First-principles data

DFT (PBEsol) predicts that hexagonal VMo2N3 (No. 194) has a density of 8.463 g/cm³, a mean distance to the nearest neighbour of 2.102 Å, a lattice constant a of 2.795 Å and a lattice constant c of 16.53 Å.
LDA (VWN) gives YScAlN3 (Imm2) a theoretical smallest direct gap of 1.004 eV.
vdW-DF-cx gives hexagonal WSeTe (No. 187) (under biaxial strain of +1% in the (0001) plane) a mean electron effective mass of 0.46 electron masses.
DFT (PBEsol) gives Ga3AlSb4 (Cc) a volume of 28.7 Å³ per atom.
HSE06+D3(BJ)-ATM predicts that trigonal ordered GaSe0.5S0.5 (No. 164) has a theoretical band gap of 2.03 eV.
DFT (PBE) predicts that monoclinic CdPbSi2O7 (No. 5) has a formation energy of -1.94 eV per atom.
DFT (PBE) gives SiGeO4 (Cmmm) an elastic Debye temperature of 875.0 K.
MACE-MPA-0 (machine-learned potential) gives hexagonal RbLi4La (No. 191) (under uniaxial strain of -3% in the [0001] direction, other dimensions fixed) (remark: doubtful: it relaxed to a cell whose proportions differ from the given one's by over 8%) a lowest optical phonon at the zone centre (negative if imaginary) of 26.96 cm⁻¹.